DFT results

According to r²SCAN, BiO4V (C2/c) has a heat of formation of -2.04 eV per atom.